Simulation summary

- ScNbO4 in Cmmm: r2SCAN conduction-band effective mass 0.87 m₀
- CdAlSbS in R3m: HISS conduction-band effective mass 0.19 m₀